First-principles data

4H-SiC in P63mc, Cl on C's site next to a vacancy of C, in its lowest form at each charge by DD-r2SCAN (remark: not checked against measurements) => minimum eigenvalue of the elastic dipole tensor P(q = +2), electron chemical potential at the VBM (positive for a defect that expands the host) -6.2 eV, P2 (principal elastic dipole components ordered P1 ≤ P2 ≤ P3, positive = expansive), q = +2, EF = E_VBM 14.5 eV, maximum eigenvalue of the elastic dipole tensor Pij for q = +2 and EF = E_VBM (positive = expansive) 27.0 eV
SiH4(ads) → SiH3(ads) + H(ads) on Mo(110) at a Br precoverage of 6.2 nm⁻², slab area 1.12 × 10⁻¹⁴ cm² per cell by harmonic transition-state theory on r2SCAN+rVV10//rev-vdW-DF2 (remark: the same calculation in rev-vdW-DF2 missed its lab check on clean surfaces' barriers; an adsorbed state may be short-lived) => log10 of the reverse reaction rate per site in s⁻¹ at unit coverages and 300 °C 5.4
the reaction Rh(CH2CHCH2)3* → Rh(CH2CHCH2)2* + CH2CHCH2* on Rh(111) by RPBE//rev-vdW-DF2 (remark: it probably has a faster way to split; the saddle is mainly another motion than the bond's breaking) => apparent activation barrier, referenced to the gas-phase reactant 0.82 eV
OH-terminated amorphous SiO2 (4.1 OH nm⁻²), reaction O-H* + Zr(NMe2)4 → O-Zr(NMe2)3* + HNMe2 (Zr(NMe2)4 = tetrakis(dimethylamido)zirconium) at a full inhibitor layer of bis(dimethylamino)dimethylsilane (bound by SiMe2(NMe2)2 + H* → SiC4H12N* + C2H7N; 2.1 per nm²), 1.45 nm² supercell, gas pressure 10 Pa by transition-state theory on optB88-vdW//r2SCAN+rVV10 (remark: not checked against measurements; one patch of a glass that a learned potential made; the slab has a lower form; with estimated vibrations) => log10 of the net rate per site in s⁻¹ at 150 °C, ignoring competing reactions -1.1, log10 of the net rate per site in s⁻¹ at 250 °C, ignoring competing reactions -1.9, log10 of the net rate per site in s⁻¹ at 350 °C, ignoring competing reactions -2.4
aqueous cleavage of the Si-Si bond of SiH(OH)-SiH2 in the ring SiH(OH)(SiH2)3 (a cluster model of amorphous silicon) by HF2⁻, explicit solvation by 3 further H2O, 1 mol dm⁻³ etchant, by an associative mechanism by DLPNO-CCSD(T)/CBS//B3LYP-D4 plus ωB97M-V/SMD solvation (remark: this method missed its lab check) => G_rel of the product complex (25 °C, reference: infinitely separated reactants) -144.1 kJ/mol
clean amorphous Al2O3, surface Al atom (bonded to 4 O, and to Cl of the adsorbate; 1.0 Å below the adsorbate-free surface's top heavy atom) beside reacted TiCl4 (split into Cl3Ti (on Al and O) and Cl (on Al)), 0.90 nm⁻² coverage by PBEsol ΔSCF on r2SCAN+rVV10 geometries (remark: its lab check passed, but had no case like this; one small patch, and a learned potential made the glass; its calibration, in a metal, may not carry over; other products may be lower) => aluminum 2p3/2 ionisation energy referred to the adsorbate-free surface's vacuum level after calibration against a single measured line 80.13 eV
amorphous Si3N4 with 4.3×10¹⁴ cm⁻² NH2 and 4.3×10¹⁴ cm⁻² NH, reaction [C6H5S]* + Mo(CO)6 → [C6H5S]Mo(CO)5* + CO at a full inhibitor layer of benzenethiol (bound by PhSH + NH2* → C6H5S* + NH3; 3.4 per nm²), less one molecule per cell,, 1.16 nm² supercell, gas pressure 10 Pa by transition-state theory on rev-vdW-DF2//r2SCAN+rVV10 (remark: not checked against measurements; from a constrained structure, not a true saddle; its edge-sharing tetrahedra may be unusually reactive; one patch of a glass that a learned potential made; the slab has a lower form; with estimated vibrations) => common logarithm of the forward reaction rate coefficient (per second, from the adsorbed state) at 250 °C -10.5
Pt-doped Al(111) (one substitutional Pt in the topmost layer) by RPBE on rescaled rev-vdW-DF2 geometries (remark: the same calculation in rev-vdW-DF2 missed its lab check on pure metals; reference state: run without spin, though it may be magnetic) => E_seg (vs. equivalent site 4.7 Å deep, negative when this site is preferred) -0.01 eV
the third transition state in the aqueous cleavage of the Si-O bond of Si(OH)3-OSi(OH)F2 (a cluster model of SiO2) by water (helped by H3PO4), 3 further explicit waters, etchant at 1 mol/L, associative path; at this point: Si-O breaks and H transfer by ωB97M-V/SMD//B3LYP-D4 => Wiberg bond index of the Si–O bond to the leaving group 0.34, IAO net charge q(Si) of the central atom 1.89 e, IAO atomic charge on the departing O atom -0.93 e
gaseous InCl2(OSiH3), name: dichloro(siloxo)indium by binary-encounter-Bethe (BEB) theory on Hartree-Fock orbitals with an ωB97M-V threshold (remark: not checked against measurements) => total ionisation cross section σ_ion for 100 eV electrons 14.3 Å², total ionisation cross section σ_ion for 200 eV electrons 11.5 Å², total ionisation cross section σ_ion for 500 eV electrons 6.90 Å², total ionisation cross section σ_ion for 1000 eV electrons 4.23 Å²
nitrogen incorporated in place of oxygen in a low-density amorphous InGaZnO4 network (mass density 4.75 g/cm³), O site, host distances d(O–Ga) = 1.84, 2.02 Å, d(O–In) = 2.25 Å, d(O–Zn) = 2.35 Å, EF = E_CBM, μ = ½E(N2) and ½E(O2) by r2SCAN (remark: a learned potential made the glass; not checked against measurements, and a related check on crystals missed; one site in one model) => defect formation energy E^f[X^q] for q = +1 5.39 eV, defect formation energy E^f[X^q] for q = -1 3.95 eV
gas-phase reaction CH3CHCHCCH → CH3CHCCCH + H by CCSD(T)//PBE0-D3(BJ) (remark: not checked against measurements) => enthalpy of reaction at 298 K 429.2 kJ/mol
hydroxylated monoclinic ZrO2(-111), with 4.5 bridging OH per nm², surface O atom (bonded to 3 Zr; 1.8 Å below the surface's top heavy atom; one of 3 alike) by r2SCAN on r2SCAN+rVV10 geometries => ground-state Bader charge of O -1.31 e, O Bader charge (core-hole state, incl. hole charge) -0.81 e
gaseous WEtCl5, name: pentachloro(ethyl)tungsten by ωB97X-D3(BJ) => zero-point vibrational energy 1.969 eV
Al(CH3)2F on the Al-terminated (110) surface of Al3Ta by rev-vdW-DF2 => adsorption zero-point energy difference, adsorbed minus free state 0.03 eV, net QTAIM charge on the adsorbate -0.89 e, work-function difference between the surface with and without the adsorbate, one adsorbate per 1.4 nm² -0.02 eV, highest harmonic vibrational frequency of the adsorbate 2995 cm⁻¹
germanium-doped P6₃mc GaN with 1.39% substitution on the gallium sublattice (6.1×10²⁰ dopant atoms/cm³), periodically repeated neutral dopants, lattice constants fixed at the undoped r2SCAN values, no SOC by r2SCAN (remark: not checked against measurements) => EF − E_CBM 0.964 eV
reaction Al(N(CH3)2)(CH3)* → Al(N(CH3)2)* + CH3* on W(110) by rev-vdW-DF2 (remark: this method puts whole depositions too far uphill) => reaction energy with each species adsorbed separately -0.16 eV
pyrrole adsorbed on hydroxylated monoclinic HfO2(-111), with 2.3 terminal OH and 2.3 bridging OH per nm², undissociated, 0.76 molecules/nm² by HSE06-D3//r2SCAN+rVV10 (remark: not checked against measurements) => E_ads (negative for stable adsorption) -1.10 eV
amorphous Ta2O5 with 4.7 OH per nm², reaction [C6H6N]* + MoCl5 → Cl* + [C6H6N]MoCl4 at a full inhibitor layer of aniline (bound by aniline + OH* → C6H6N* + H2O; 3.9 per nm²), less one molecule per cell,, 1.27 nm² cell by r2SCAN+rVV10 (remark: not checked against measurements; in the adsorbed product the ligand only bridges to the surface; one patch of a glass that a learned potential made; the slab has a lower form) => reaction energy to the adsorbed products, relative to the separated reactants -0.65 eV
an isolated pair of neutral Fe and Y atoms, lowest electronic state found, classical scattering by the repulsive part of the potential, by centre-of-mass energy by scalar-relativistic LDA (remark: not checked against measurements) => σMT(E = 100 eV) 3.51 Å², σMT(E = 300 eV) 2.31 Å², σMT(E = 1000 eV) 1.33 Å², σMT(E = 3000 eV) 0.686 Å²
amorphous 4:1:1 indium-gallium-zinc oxide, O atom (bonded to 2 In and 1 Zn at 1.91 to 2.10 Å), quenched, defect-free, sample ID 2 by LAK on r2SCAN geometries (remark: such values missed their lab check; a learned potential made the glass; the sign means little, as η is near 1) => oxygen-17 quadrupolar coupling C_Q 3.54 MHz
electron-induced dipolar dissociation of gaseous ReO2F3 into F⁻ and ReO2F2⁺ by B2GP-PLYP-D3(BJ)//ωB97X-D3(BJ) (remark: not checked against measurements) => thermochemical threshold Eth(0 K) 9.94 eV
indium phosphide, Bi(P), electrically neutral by HSE06 => onsite force constant Φii of the bismuth atom along any direction 10.2 eV/Å²
N on O's site in amorphous Ga-Zn oxide (Ga:Zn = 5:1), charge 0, with N bonded to Ga at 1.86 Å, Ga at 1.90 Å, Ga at 1.98 Å by r2SCAN (remark: a learned potential made the glass) => Bader charge q_Bader of that N -1.18 e